bayerite (Al(OH)3) by r²SCAN+D4 → energy of formation -1.90 eV/atom; vs experiment: Al(OH)3 (phase not stated): formation enthalpy = -1277 kJ/mol (298 K)
Ru4SeS7 in Pm by r²SCAN → energy of formation -0.64 eV/atom
W8Sb16O47S in P1 by r²SCANh → energy of formation -1.75 eV/atom
MnIrGa in P63/mmc by r²SCAN → energy of formation -0.44 eV/atom
NaPbIrI6 in P312 by r²SCAN → energy of formation -0.63 eV/atom
SrIr8O20 in P-421m by r²SCAN → energy of formation -0.97 eV/atom
PdSn3O8 in Cmmm by r²SCAN+rVV10 → energy of formation -1.57 eV/atom
LaPd2 in Fd-3m by r²SCAN → energy of formation -0.80 eV/atom